Relaxed structures from a DFT study of N on Si's site near the interface of SiO2 on Si(001)

They can include metastable forms and reference structures, such as a clean host or a free molecule. Learned potentials proposed many of the starting structures, and made any amorphous part.

A periodic cell (H6NO86Si165, net moment 1 μB), relaxed in r2SCAN:
258
Lattice="12.1738 0 0 0 12.1738 0 -0.3008 0.1299 29.8115" pbc="T T T"
Si 9.367 11.288 0.119
O 3.81 1.392 0.244
O 5.648 6.434 0.324
Si 2.463 8.578 0.483
O 10.432 10.134 0.491
Si 2.295 0.805 0.558
Si 11.64 7.641 0.627
Si 5.249 2.054 0.693
Si 11.9 3.865 0.688
Si 7.274 6.734 0.707
Si 7.116 10.665 0.658
Si 4.144 5.874 0.774
Si 9.525 3.323 0.863
O 9.899 0.369 0.98
N 3.031 7.14 1.429
Si 2.43 10.793 1.673
Si 6.112 0.195 1.939
Si 1.116 2.374 1.921
Si 12.104 5.832 1.932
Si 10.942 9.453 1.917
Si 4.72 3.924 2.04
Si 8.351 5.027 1.972
Si 7.249 8.697 1.977
Si 9.661 1.438 2.203
Si 1.944 6.705 2.87
Si 0.573 10.422 3.13
Si 4.217 11.553 3.144
Si 2.915 3.122 3.286
Si 10.235 5.564 3.337
Si 9.102 9.143 3.349
Si 7.828 0.719 3.438
Si 11.583 1.801 3.437
Si 6.616 4.318 3.374
Si 5.546 8.078 3.432
Si 1.258 8.524 4.392
Si 3.573 1.221 4.543
Si 2.444 5.026 4.539
Si 10.89 3.713 4.663
Si 6.09 6.185 4.695
Si 9.709 7.356 4.733
Si 4.818 9.863 4.683
Si 8.481 11 4.678
Si -0.011 12.123 4.686
Si 7.22 2.525 4.762
Si 0.587 4.4 5.929
Si 11.63 7.965 5.924
Si 2.966 9.174 5.94
Si 1.806 0.634 5.993
Si 5.36 1.854 6.002
Si 4.229 5.556 5.992
Si 6.659 10.413 6.048
Si 10.313 11.581 6.033
Si 9.089 3.103 6.061
Si 7.894 6.747 6.089
Si 1.188 2.525 7.289
Si 4.797 3.704 7.349
Si 6.029 0.065 7.39
Si 9.706 1.258 7.376
Si 8.489 4.914 7.431
Si -0.02 6.16 7.351
Si 3.603 7.374 7.35
Si 7.257 8.577 7.411
Si 10.951 9.752 7.355
Si 2.382 10.984 7.353
Si 7.869 0.671 8.733
Si 11.543 1.909 8.694
Si 2.983 3.104 8.71
Si 6.627 4.294 8.738
Si 10.335 5.539 8.74
Si 1.793 6.748 8.726
Si 5.425 7.953 8.749
Si 9.112 9.156 8.743
Si 0.565 10.411 8.735
Si 4.2 11.59 8.727
Si -0.041 0.088 10.076
Si 3.584 1.265 10.067
Si 7.262 2.487 10.107
Si 10.944 3.712 10.1
Si 2.404 4.919 10.095
Si 6.016 6.109 10.121
Si 9.683 7.321 10.122
Si 1.157 8.568 10.078
Si 4.815 9.781 10.098
Si 8.483 11.011 10.076
Si 5.415 1.86 11.431
Si 2.981 9.153 11.433
Si 6.648 10.409 11.438
Si 10.297 11.654 11.434
Si 1.773 0.677 11.463
Si 9.096 3.126 11.456
Si 0.607 4.293 11.469
Si 4.199 5.508 11.51
Si 7.85 6.694 11.492
Si 11.516 7.944 11.451
Si 6.022 0.06 12.812
Si 9.702 1.314 12.813
Si 4.828 3.648 12.845
Si -0.005 6.116 12.808
Si 3.557 7.359 12.848
Si 7.216 8.563 12.773
Si 10.864 9.79 12.753
Si 2.36 10.977 12.759
Si 1.217 2.494 12.886
Si 8.473 4.881 12.913
Si 9.016 9.218 14.106
Si 0.529 10.335 14.085
Si 4.168 11.564 14.129
Si 7.848 0.758 14.158
Si 11.522 1.913 14.202
Si 10.382 5.525 14.185
Si 5.401 7.991 14.157
Si 3.074 3.018 14.293
Si 6.601 4.233 14.274
Si 1.763 6.705 14.252
Si 9.737 7.42 15.427
Si 8.386 11.076 15.438
Si -0.074 12.163 15.413
Si 5.993 6.172 15.485
Si 3.617 1.106 15.64
Si 10.943 3.716 15.632
Si 2.517 4.896 15.612
Si 1.072 8.553 15.561
Si 4.794 9.789 15.55
Si 7.165 2.398 15.755
Si 7.959 6.602 16.645
Si 10.303 11.452 16.716
Si 1.796 0.104 16.812
Si 2.852 9.351 16.829
Si 6.456 10.93 16.79
Si 8.909 3.562 16.885
Si 0.691 4.321 16.94
Si 11.264 8.473 16.886
Si 5.554 1.053 17.035
Si 4.326 5.572 17.018
O 8.321 5.078 17.123
O 10.759 9.973 17.255
O 2.347 10.823 17.331
O 0.384 5.772 17.614
H 4.824 4.344 17.709
H 10.061 0.169 17.883
O 7.851 7.625 17.913
O 1.274 0.761 18.209
O 1.049 3.349 18.206
O 3.085 8.415 18.173
O 6.885 10.15 18.185
O 9.245 3.115 18.427
O 11.344 7.85 18.394
Si 4.15 7.282 18.672
Si 7.029 8.667 18.826
Si 11.7 6.352 18.852
O 10.354 5.49 19.027
O 5.542 8.056 18.992
Si 1.583 2.087 19.063
Si 4.603 1.337 19.253
O 3.193 2.185 19.269
Si 9.666 4.151 19.61
O 4.312 12.012 19.847
O 3.709 6.675 20.141
O 0.421 6.349 20.178
O 7.834 8.801 20.217
O 5.591 2.115 20.279
O 0.776 1.964 20.463
O 10.768 3.418 20.5
O 8.385 4.598 20.461
H 2.113 11.019 20.63
O 6.052 5.675 20.805
O 10.566 0.868 21.132
O 7.974 1.459 21.136
H 2.419 7.959 21.118
O 8.681 11.135 21.144
Si 3.455 11.363 21.09
Si 11.522 2.187 21.191
Si 4.682 6.295 21.406
Si 8.102 9.679 21.549
Si 6.529 2.011 21.594
Si 7.256 4.9 21.552
Si 9.097 0.424 21.67
Si 0.542 6.936 21.674
O 4.192 10.036 21.656
O 1.741 8.009 21.8
O 11.335 7.663 22.074
O 6.717 3.506 22.186
O 5.034 7.64 22.222
O 3.369 0.279 22.288
O 4.001 5.157 22.335
O 6.697 9.767 22.337
O 9.188 9.024 22.527
O 0.76 5.649 22.631
Si 5.205 9.205 22.591
O 5.857 1.061 22.736
O 11.75 2.636 22.73
O 7.763 5.847 22.767
O 9.932 4.555 23.221
Si 10.389 8.238 23.236
O 9.053 0.493 23.286
Si 4.329 1.066 23.318
O 3.855 2.61 23.291
Si 3.85 4.18 23.624
Si 10.976 3.5 23.862
Si 8.934 5.655 23.87
O 9.743 7.029 24.108
Si 1.048 5.303 24.175
O 11.259 9.164 24.247
O 4.92 9.388 24.186
O 2.43 4.505 24.312
O 11.319 0.234 24.505
Si 9.858 0.915 24.612
O -0.117 4.32 24.741
O 5.003 4.471 24.731
O 4.237 0.339 24.779
O 10.084 2.507 24.767
O 1.094 6.683 25.002
O 4.75 7.009 25.133
O 1.701 11.886 25.083
O 8.345 5.15 25.279
Si 5.379 8.466 25.443
O 7.008 8.482 25.577
Si 0.212 12.125 25.674
O 9.05 0.435 25.903
Si 4.886 5.593 25.894
Si 11.122 9.37 25.859
Si 3.089 12.17 25.885
O 9.526 9.404 26.097
O 11.855 10.738 26.362
Si 1.047 7.347 26.474
O 0.327 1.304 26.605
O 11.798 8.111 26.643
O 2.202 8.48 26.556
Si 8.002 9.265 26.599
Si 7.697 5.078 26.75
O 2.927 1.332 26.801
O 3.625 5.243 26.823
O 6.22 5.732 26.788
O 7.402 10.76 26.785
O 4.785 8.909 26.887
O 3.263 10.926 26.928
O 7.437 3.54 27.152
Si 8.239 12.09 27.177
Si 3.299 9.354 27.359
Si 1.574 1.882 27.515
O 1.269 6.139 27.547
O 1.778 3.5 27.71
O 7.229 1.031 27.752
O 8.643 5.879 27.798
Si 2.412 5.01 27.857
O 8.06 8.488 28.011
Si 7.247 2.519 28.381
O 9.286 11.716 28.35
Si 8.582 7.171 28.809
O 1.279 1.115 28.914
O 3.074 9.018 28.949
H -0.197 4.228 29.084
O 5.848 2.658 29.205
H 6.037 10.524 29.231
O 8.518 2.792 29.335
O 3.028 5.319 29.326
O 10.104 7.44 29.375
O 0.609 8.368 29.808

A periodic cell (H6NO86Si165, charge +1), relaxed in r2SCAN:
258
Lattice="12.1738 0 0 0 12.1738 0 -0.3008 0.1299 29.8115" pbc="T T T"
Si 9.342 11.228 0.088
O 3.83 1.381 0.194
Si 2.185 9.297 0.18
O 5.779 6.256 0.329
Si 2.277 0.965 0.522
O 10.421 10.085 0.471
Si 11.661 7.649 0.646
Si 7.09 10.541 0.614
Si 5.301 1.957 0.677
Si 11.933 3.898 0.708
Si 7.385 6.647 0.699
Si 9.573 3.293 0.873
Si 4.336 5.733 0.943
O 9.846 0.303 0.968
Si 2.278 11.04 1.758
Si 6.12 0.087 1.892
Si 0.142 5.867 1.92
Si 10.839 9.399 1.923
Si 1.129 2.428 1.967
Si 8.449 4.989 2.008
Si 7.083 8.572 1.956
Si 4.815 3.745 2.074
Si 9.657 1.383 2.186
N 3.732 6.946 2.159
Si 2.153 6.626 3.096
Si 5.117 7.752 3.138
Si 4.218 11.512 3.142
Si 0.475 10.348 3.179
Si 2.955 3.079 3.336
Si 10.371 5.546 3.324
Si 8.966 9.052 3.334
Si 7.815 0.654 3.417
Si 11.582 1.737 3.426
Si 6.686 4.246 3.393
Si 1.249 8.467 4.447
Si 4.708 9.652 4.534
Si 3.556 1.155 4.571
Si 6.012 6.111 4.637
Si 10.904 3.653 4.657
Si 2.424 4.899 4.689
Si 9.692 7.298 4.716
Si 8.441 10.929 4.66
Si 12.125 12.073 4.716
Si 7.222 2.442 4.771
Si 11.592 7.91 5.939
Si 6.576 10.27 5.939
Si 1.784 0.562 6.015
Si 5.353 1.783 6.011
Si 9.088 3.041 6.05
Si 0.553 4.291 6.001
Si 4.237 5.465 6.05
Si 7.838 6.689 6.026
Si 2.94 9.122 5.974
Si 10.265 11.513 6.037
Si 1.161 2.432 7.338
Si 5.985 12.113 7.332
Si 9.685 1.196 7.377
Si 4.794 3.615 7.389
Si 8.445 4.861 7.394
Si -0.052 6.1 7.363
Si 3.588 7.307 7.364
Si 7.227 8.507 7.377
Si 10.926 9.697 7.366
Si 2.365 10.927 7.382
Si 7.828 0.581 8.694
Si 11.51 1.831 8.721
Si 2.964 3.036 8.735
Si 6.621 4.227 8.748
Si 10.287 5.489 8.725
Si 1.768 6.69 8.733
Si 5.41 7.896 8.749
Si 9.075 9.099 8.729
Si 0.539 10.353 8.748
Si 4.185 11.533 8.737
Si 3.571 1.206 10.085
Si 7.243 2.404 10.093
Si 10.909 3.661 10.09
Si 2.38 4.863 10.102
Si 6 6.052 10.119
Si 9.651 7.269 10.116
Si 1.135 8.511 10.084
Si 4.802 9.724 10.102
Si 8.46 10.953 10.069
Si -0.063 12.197 10.099
Si 5.401 1.812 11.437
Si 9.07 3.064 11.449
Si 11.487 7.894 11.449
Si 2.961 9.104 11.433
Si 6.63 10.36 11.441
Si 10.269 11.598 11.441
Si 1.754 0.626 11.475
Si 0.574 4.247 11.465
Si 4.179 5.462 11.51
Si 7.826 6.646 11.493
Si 9.691 1.267 12.816
Si 4.814 3.607 12.844
Si -0.03 6.071 12.807
Si 3.54 7.315 12.848
Si 7.198 8.516 12.778
Si 10.841 9.739 12.76
Si 2.343 10.928 12.763
Si 6.008 12.188 12.815
Si 1.193 2.453 12.886
Si 8.449 4.831 12.905
Si 8.996 9.173 14.114
Si 0.509 10.3 14.087
Si 4.151 11.525 14.129
Si 7.834 0.722 14.153
Si 11.503 1.88 14.213
Si 10.353 5.485 14.183
Si 1.743 6.668 14.247
Si 5.38 7.954 14.161
Si 3.056 2.984 14.286
Si 6.582 4.203 14.277
Si 9.721 7.378 15.437
Si 8.371 11.042 15.434
Si -0.089 12.131 15.422
Si 5.978 6.144 15.495
Si 3.598 1.074 15.63
Si 10.924 3.693 15.641
Si 2.51 4.865 15.605
Si 1.058 8.52 15.556
Si 4.78 9.756 15.553
Si 7.154 2.367 15.744
Si 7.942 6.576 16.663
Si 10.284 11.418 16.716
Si 1.783 0.079 16.821
Si 2.835 9.325 16.826
Si 6.444 10.907 16.784
Si 8.886 3.533 16.892
Si 0.684 4.309 16.932
Si 11.257 8.441 16.885
Si 5.542 1.035 17.009
Si 4.309 5.548 17.03
O 8.286 5.044 17.128
O 10.736 9.937 17.249
O 2.33 10.794 17.329
O 0.429 5.764 17.622
H 4.806 4.319 17.719
H 10.037 0.132 17.884
O 7.844 7.599 17.933
O 1.283 0.739 18.225
O 1.026 3.321 18.187
O 3.066 8.393 18.17
O 6.887 10.137 18.179
O 9.214 3.092 18.439
O 11.359 7.831 18.397
Si 4.14 7.275 18.677
Si 11.714 6.33 18.847
Si 7.024 8.658 18.831
O 10.37 5.455 18.956
O 5.531 8.058 18.983
Si 1.581 2.082 19.057
Si 4.615 1.375 19.216
O 3.192 2.201 19.249
Si 9.656 4.155 19.592
O 4.35 12.056 19.837
O 5.62 2.19 20.2
O 0.382 6.314 20.207
O 3.702 6.709 20.166
O 7.819 8.813 20.229
O 8.393 4.676 20.43
O 0.776 1.986 20.462
O 10.745 3.431 20.505
H 2.138 11.061 20.613
O 6.049 5.743 20.816
O 7.996 1.51 21.085
H 2.406 7.929 21.08
O 8.686 11.174 21.099
Si 3.466 11.448 21.081
O 10.58 0.886 21.15
Si 11.524 2.214 21.192
Si 4.696 6.384 21.43
Si 6.552 2.082 21.519
Si 7.271 4.968 21.53
Si 8.117 9.724 21.534
Si 9.092 0.459 21.642
Si 0.535 6.938 21.685
O 4.208 10.165 21.73
O 1.729 8.022 21.759
O 6.743 3.563 22.144
O 11.339 7.67 22.11
O 3.338 0.43 22.217
O 5.058 7.746 22.206
O 6.731 9.847 22.349
O 4.024 5.309 22.433
O 9.22 9.09 22.512
O 5.851 1.143 22.649
Si 5.237 9.299 22.606
O 11.749 2.681 22.727
O 0.784 5.672 22.667
O 7.779 5.905 22.755
Si 4.328 1.213 23.219
O 3.881 2.76 23.227
O 9.978 4.658 23.201
Si 10.398 8.293 23.247
O 9.003 0.521 23.263
Si 3.86 4.296 23.683
Si 10.965 3.551 23.844
Si 8.948 5.72 23.859
O 9.718 7.111 24.138
Si 1.037 5.33 24.215
O 11.281 9.227 24.249
O 4.973 9.439 24.21
O 2.443 4.581 24.4
O 11.273 0.344 24.494
Si 9.794 0.984 24.582
O 4.24 0.528 24.696
O 10.003 2.581 24.712
O -0.118 4.324 24.76
O 4.981 4.53 24.84
O 1.035 6.709 25.049
O 1.669 12.133 24.977
O 4.763 7.072 25.233
O 8.357 5.164 25.253
Si 5.422 8.528 25.47
Si 0.198 0.117 25.636
O 7.047 8.497 25.62
Si 3.066 0.226 25.759
O 9.02 0.486 25.891
Si 11.166 9.486 25.85
Si 4.918 5.658 26
O 9.571 9.507 26.111
O -0.258 10.867 26.323
O 2.244 8.581 26.444
Si 1.074 7.448 26.475
O 0.315 1.465 26.59
Si 8.058 9.29 26.617
O 2.91 1.516 26.744
Si 7.746 5.084 26.734
O 11.854 8.257 26.679
O 3.269 11.103 26.711
O 6.293 5.781 26.831
O 7.41 10.766 26.808
O 4.797 9.06 26.883
O 3.72 5.353 27.034
O 7.458 3.551 27.147
Si 3.293 9.565 27.163
Si 8.246 12.103 27.17
Si 1.569 2.049 27.493
O 1.345 6.315 27.62
O 7.251 1.037 27.78
O 1.813 3.655 27.807
O 8.734 5.862 27.767
Si 2.45 5.17 28.007
O 8.164 8.482 28.016
O 9.299 11.7 28.335
Si 7.29 2.533 28.382
Si 8.66 7.139 28.786
O 2.915 9.496 28.775
O 1.274 1.237 28.878
H -0.161 4.187 29.096
O 5.902 2.653 29.231
H 6.004 10.46 29.18
O 8.575 2.818 29.318
O 10.181 7.373 29.381
O 2.95 5.539 29.54
O 0.578 8.524 29.757

A periodic cell (H6NO86Si165, charge -1), relaxed in r2SCAN:
258
Lattice="12.1738 0 0 0 12.1738 0 -0.3008 0.1299 29.8115" pbc="T T T"
O 0.88 8.215 0.018
O 5.687 6.363 0.202
Si 9.32 11.223 0.168
O 3.79 1.402 0.253
Si 2.439 8.576 0.431
O 10.388 10.059 0.496
Si 2.273 0.814 0.565
Si 5.233 2.052 0.705
Si 11.839 3.94 0.715
Si 4.174 5.859 0.672
Si 7.266 6.713 0.713
Si 11.679 7.52 0.731
Si 7.053 10.604 0.714
Si 9.499 3.298 0.86
O 9.86 0.293 1.039
N 3.13 7.177 1.274
Si 2.399 10.789 1.668
Si 1.077 2.407 1.886
Si 10.874 9.37 1.928
Si 6.084 0.189 1.957
Si 4.709 3.946 2.026
Si 8.324 5.005 1.979
Si 0.113 5.78 2.104
Si 7.034 8.62 2.054
Si 9.64 1.422 2.214
Si 2.905 7.141 3.083
Si 0.532 10.408 3.123
Si 4.187 11.561 3.171
Si 2.876 3.18 3.253
Si 10.253 5.573 3.26
Si 11.571 1.82 3.431
Si 6.587 4.346 3.392
Si 8.985 9.101 3.351
Si 7.804 0.725 3.454
Si 5.213 7.971 3.527
Si 1.378 8.591 4.402
Si 3.555 1.273 4.532
Si 2.465 5.146 4.455
Si 10.884 3.75 4.638
Si 9.725 7.337 4.708
Si 4.832 9.9 4.75
Si 8.477 11 4.678
Si -0.011 12.136 4.671
Si 7.207 2.545 4.767
Si 6.091 6.185 4.775
Si 0.609 4.46 5.869
Si 11.676 7.969 5.871
Si 1.799 0.667 5.987
Si 5.35 1.873 6.008
Si 9.097 3.118 6.05
Si 4.217 5.529 6.03
Si 2.985 9.258 6.021
Si 10.318 11.59 6.019
Si 7.929 6.756 6.1
Si 6.681 10.437 6.076
Si 1.191 2.577 7.255
Si -0.011 6.18 7.333
Si 10.974 9.754 7.323
Si 6.032 0.089 7.4
Si 9.708 1.271 7.365
Si 4.801 3.704 7.387
Si 8.497 4.918 7.438
Si 3.613 7.389 7.358
Si 7.275 8.585 7.421
Si 2.382 11.053 7.399
Si 7.877 0.693 8.735
Si 11.552 1.938 8.671
Si 2.975 3.113 8.719
Si 10.348 5.555 8.731
Si 1.795 6.768 8.723
Si 9.136 9.171 8.734
Si 0.558 10.434 8.74
Si 6.639 4.303 8.752
Si 5.434 7.966 8.755
Si 4.212 11.626 8.753
Si -0.044 0.118 10.069
Si 3.587 1.291 10.088
Si 7.276 2.502 10.119
Si 10.953 3.729 10.093
Si 2.406 4.938 10.094
Si 6.026 6.124 10.127
Si 9.695 7.335 10.116
Si 1.16 8.587 10.075
Si 4.824 9.798 10.101
Si 8.495 11.027 10.068
Si 5.424 1.883 11.44
Si 2.985 9.168 11.431
Si 6.659 10.425 11.435
Si 10.3 11.678 11.432
Si 1.771 0.69 11.467
Si 9.11 3.144 11.459
Si 0.612 4.308 11.468
Si 4.203 5.524 11.51
Si 7.862 6.712 11.49
Si 11.523 7.959 11.45
Si 10.869 9.809 12.747
Si 6.03 0.076 12.813
Si 9.708 1.331 12.816
Si 4.835 3.668 12.849
Si 0.001 6.131 12.807
Si 3.561 7.374 12.847
Si 7.224 8.58 12.772
Si 2.361 10.99 12.758
Si 1.219 2.509 12.886
Si 8.485 4.899 12.913
Si 9.024 9.236 14.103
Si 0.532 10.347 14.084
Si 4.172 11.578 14.124
Si 7.854 0.776 14.16
Si 11.527 1.926 14.205
Si 10.391 5.54 14.188
Si 5.407 8.006 14.154
Si 3.079 3.033 14.29
Si 6.611 4.252 14.274
Si 1.768 6.719 14.253
Si 9.744 7.436 15.425
Si 8.392 11.091 15.439
Si -0.071 12.175 15.412
Si 6.001 6.189 15.482
Si 4.797 9.804 15.547
Si 3.618 1.12 15.635
Si 10.948 3.728 15.636
Si 2.521 4.907 15.612
Si 1.075 8.567 15.562
Si 7.171 2.417 15.756
Si 7.967 6.619 16.641
Si 10.308 11.464 16.717
Si 1.797 0.119 16.81
Si 2.856 9.369 16.826
Si 6.46 10.945 16.785
Si 8.914 3.58 16.889
Si 0.697 4.329 16.941
Si 11.268 8.487 16.886
Si 5.556 1.066 17.024
Si 4.332 5.587 17.012
O 8.332 5.098 17.131
O 10.764 9.987 17.264
O 2.352 10.84 17.335
O 0.383 5.783 17.607
H 4.83 4.364 17.714
H 10.068 0.181 17.886
O 7.858 7.646 17.906
O 1.267 0.776 18.206
O 1.054 3.366 18.219
O 3.09 8.434 18.172
O 6.887 10.169 18.186
O 9.246 3.131 18.434
O 11.344 7.86 18.396
Si 4.155 7.298 18.662
Si 11.709 6.363 18.85
Si 7.034 8.683 18.819
O 10.367 5.498 19.045
O 5.548 8.07 18.987
Si 1.58 2.095 19.067
Si 4.605 1.339 19.237
O 3.191 2.181 19.275
Si 9.671 4.16 19.62
O 4.326 12.009 19.83
O 3.716 6.689 20.131
O 0.447 6.362 20.164
O 7.839 8.811 20.21
O 5.6 2.119 20.255
O 0.771 1.967 20.468
O 10.763 3.416 20.513
O 8.393 4.614 20.473
H 2.131 10.99 20.596
O 6.058 5.683 20.809
O 10.566 0.865 21.148
O 7.977 1.454 21.126
H 2.417 7.953 21.136
Si 3.463 11.36 21.068
Si 11.519 2.186 21.203
O 8.696 11.132 21.156
Si 4.685 6.307 21.397
Si 8.11 9.677 21.548
Si 6.53 2.01 21.574
Si 7.257 4.903 21.56
Si 9.094 0.425 21.683
Si 0.544 6.916 21.674
O 4.202 10.049 21.667
O 1.753 7.975 21.834
O 11.333 7.643 22.061
O 3.35 0.292 22.247
O 6.716 3.502 22.173
O 5.039 7.649 22.215
O 3.988 5.172 22.315
O 6.707 9.773 22.333
O 9.19 9.001 22.518
O 0.734 5.609 22.61
Si 5.217 9.21 22.596
O 5.847 1.053 22.703
O 11.74 2.625 22.744
O 7.754 5.835 22.79
O 3.855 2.62 23.236
O 9.912 4.53 23.241
Si 10.393 8.219 23.228
O 9.024 0.503 23.298
Si 4.317 1.074 23.276
Si 3.844 4.184 23.596
Si 10.961 3.479 23.881
Si 8.927 5.641 23.893
O 9.75 7.012 24.104
Si 1.034 5.28 24.157
O 11.267 9.152 24.227
O 4.949 9.385 24.192
O 2.419 4.486 24.282
O 11.29 0.211 24.495
Si 9.834 0.896 24.635
O 4.221 0.354 24.735
O -0.124 4.303 24.746
O 5.004 4.468 24.694
O 10.075 2.486 24.791
O 1.075 6.671 24.96
O 1.682 11.904 25.027
O 4.764 7.001 25.117
O 8.349 5.151 25.309
Si 5.393 8.453 25.451
O 7.018 8.448 25.61
Si 0.202 12.115 25.652
Si 11.124 9.359 25.84
Si 3.07 12.182 25.835
O 9.045 0.4 25.929
Si 4.885 5.578 25.871
O 9.528 9.409 26.064
O 11.872 10.719 26.34
Si 1.043 7.338 26.434
O 2.198 8.472 26.478
O 0.31 1.284 26.591
O 11.793 8.095 26.616
Si 8.025 9.237 26.622
O 2.907 1.331 26.763
Si 7.688 5.063 26.779
O 3.603 5.215 26.76
O 6.206 5.708 26.78
O 7.398 10.723 26.803
O 3.253 10.923 26.846
O 4.769 8.902 26.876
O 7.422 3.521 27.157
Si 8.215 12.063 27.204
Si 3.272 9.36 27.302
Si 1.557 1.867 27.501
O 1.271 6.132 27.502
O 7.19 1.012 27.727
O 1.746 3.487 27.665
Si 2.398 4.987 27.808
O 8.622 5.851 27.84
O 8.149 8.463 28.025
Si 7.22 2.491 28.383
O 9.231 11.695 28.401
O 1.285 1.097 28.897
Si 8.627 7.145 28.863
O 2.998 9.07 28.876
H -0.254 4.277 29.103
O 5.819 2.635 29.196
O 8.49 2.735 29.338
O 3.038 5.276 29.261
H 5.987 10.512 29.266
O 10.15 7.34 29.434
